First-principles data

[transition-state theory on r2SCAN+rVV10] bare Cu(111), tetrakis(dimethylamido)hafnium adsorbed on a full inhibitor layer of isopropanol (bound by iPrOH → C3H7O* + ½ H2; 3.4 per nm²), 1.48 nm² cell, gas at 10 Pa (remark: not checked against measurements; with estimated vibrations): log10 of the equilibrium fractional coverage by the intact molecule, ignoring reactions (250 °C) = -9.9
[transition-state theory on r2SCAN+rVV10] a-HfO2 slab with 6.7 surface OH per nm², reaction Hf(NMe2)4 → HfC8H24N4(H)* (in which the surface's O-H bond parts, with what it took from the surface in brackets; Hf(NMe2)4 = tetrakis(dimethylamido)hafnium) at a full inhibitor layer of benzotriazole (bound by benzotriazole + OH* → C6H4N3* + H2O; 4.2 per nm²), 1.19 nm² cell, gas at 10 Pa (remark: not checked against measurements; one patch of a glass that a learned potential made; the inhibitors move aside, over an unknown barrier; with estimated vibrations): Arrhenius activation energy of the reaction from the adsorbed state (250 °C) = 2.28 eV, log10 of the prefactor of the reaction from the adsorbed state in s⁻¹ (250 °C) = 9.9, log10 of the rate constant of the reaction from the adsorbed state in s⁻¹ (250 °C) = -12.1, log10 of the reaction probability per collision (250 °C) = -24.1